DFT results

Co5Ge [P4/mmm] by r2SCAN meta-GGA -> shear modulus 78 GPa, Young's modulus 204 GPa